{"compound": "w-Ga0.75Sc0.25N:Lu with Lu at 12.5% of cation sites", "system": "stress-free, one quasi-random Ga30Sc12Lu6N48 cell, single domain", "method": "HSE", "remark": "not checked against measurements", "33 component of the piezoelectric stress tensor e [C/m2]": 2.11, "31 component of the piezoelectric stress tensor e [C/m2]": -0.59, "15 component of the piezoelectric stress tensor e [C/m2]": -0.22, "e31,f [C/m2]": -1.87}
{"compound": "In-doped polar orthorhombic HfO2 (Pca2₁) with In on 6.25% of cation sites and charge-compensating vacancies on 1.56% of O sites", "system": "stress-free, one quasi-random Hf30In2O63 cell, single domain, axis 1 the long one and 3 along the polarization as counted from fluorite", "method": "GGA-PBEsol", "remark": "not checked against measurements", "33 component of the piezoelectric stress tensor e [C/m2]": -1.14, "31 component of the piezoelectric stress tensor e [C/m2]": -1.38, "32 component of the piezoelectric stress tensor e [C/m2]": -1.19, "15 component of the piezoelectric stress tensor e [C/m2]": -0.14, "24 component of the piezoelectric stress tensor e [C/m2]": 0.64}
{"compound": "Gd,Sc-codoped polar orthorhombic (Pca2_1) Hf0.5Zr0.5O2 with Gd on 3.12% and Sc on 3.12% of the cation sites and compensating vacancies on 1.56% of the O sites", "system": "stress-free, one quasi-random Hf15Zr15GdScO63 cell, single domain, axis 1 the long one and 3 along the polarization as counted from fluorite", "method": "HSE", "remark": "not checked against measurements", "33 component of the piezoelectric stress tensor e [C/m2]": -1.22, "31 component of the piezoelectric stress tensor e [C/m2]": -1.59, "32 component of the piezoelectric stress tensor e [C/m2]": -1.56, "15 component of the piezoelectric stress tensor e [C/m2]": -0.23, "24 component of the piezoelectric stress tensor e [C/m2]": 0.55}
{"compound": "wurtzite Al0.67Sc0.33N with Mg on 12.5% of the cation sites and compensating vacancies on 4.17% of the N sites", "system": "stress-free, one quasi-random Al26Sc16Mg6N46 cell, single domain", "method": "r²SCAN", "remark": "not checked against measurements", "33 component of the piezoelectric stress tensor e [C/m2]": 2.69, "31 component of the piezoelectric stress tensor e [C/m2]": -0.61, "15 component of the piezoelectric stress tensor e [C/m2]": -0.23, "e31,f [C/m2]": -2.57}